Relaxed structures from a DFT study of a free-standing (001) film of 6 cation layers cut from polar orthorhombic (Pca21) HfO2; polar axis c, 1×2 cell, with 1 × (O²⁻ added on the positive face and O²⁻ taken off on the negative face) per 52 Å² cell

They can include metastable forms, forms that only their symmetry keeps from distorting, and reference structures, such as a clean host or a free molecule. Many lattices were held, and may come from another functional. Learned potentials proposed many of the starting structures, and made any amorphous part.

A film (24 Hf and 48 O atoms), relaxed in r2SCAN+rVV10:
72
Lattice="5.0147 0 0 0 10.4495 0 0 0 29.6" pbc="T T F"
O 1.409 1.28 7.012
O 1.347 4.178 7.263
O 4.444 9.127 7.3
O 4.161 6.308 7.754
Hf 2.301 2.618 8.082
Hf 0.382 0.112 8.204
O 3.846 1.382 8.607
Hf 0.647 5.373 8.613
Hf 3.538 8.003 8.62
O 1.935 9.334 9.148
O 1.95 6.727 9.519
O 1.404 1.556 9.639
O 2.102 4.028 9.729
O 4.515 9.583 9.954
O 4.657 4.357 10.055
O 4.436 7.067 10.206
Hf 3 0.487 10.5
Hf 3.164 5.489 10.903
Hf 0.99 8.235 10.853
Hf 0.819 3.002 11.149
O 4.122 1.883 11.33
O 2.273 9.521 11.782
O 1.813 1.461 12.217
O 2.271 4.172 12.232
O 2.04 6.844 12.202
O 4.449 5.897 12.495
O 4.97 8.796 12.558
O 0.043 3.497 13.019
Hf 3.312 2.491 13.32
Hf 3.597 7.584 13.438
Hf 1.113 10.29 13.483
Hf 1.017 5.188 13.734
O 4.407 0.888 13.871
O 2.545 9.094 14.398
O 4.966 6.783 14.717
O 2.107 1.314 14.822
O 2.689 3.864 14.762
O 2.441 6.479 14.991
O 0.181 9.405 15.223
O 0.325 4.294 15.489
Hf 3.609 0.134 15.747
Hf 1.249 7.952 16.106
Hf 3.786 5.423 16.162
Hf 1.526 2.813 16.255
O 4.875 1.587 16.544
O 2.728 9.147 16.942
O 0.233 6.459 17.157
O 3.071 3.831 17.335
O 2.535 1.198 17.425
O 0.383 8.843 17.806
O 2.867 6.314 17.869
O 0.753 3.463 18.158
Hf 4.13 2.19 18.423
Hf 1.746 10.101 18.645
Hf 4.389 7.395 18.823
Hf 2.059 4.763 19.07
O 0.098 0.708 19.259
O 3.027 8.815 19.572
O 0.777 6.226 19.754
O 3.643 3.608 19.908
O 2.667 1.035 20.066
O 0.548 8.863 20.439
O 3.334 6.292 20.506
O 1.282 3.9 20.909
Hf 4.071 10.197 20.988
Hf 1.967 7.68 21.269
Hf 2.874 2.681 21.549
Hf 4.857 5.22 21.484
O 4.234 1.339 22.127
O 3.043 9.002 22.199
O 0.857 6.557 22.454
O 3.687 4.099 22.588
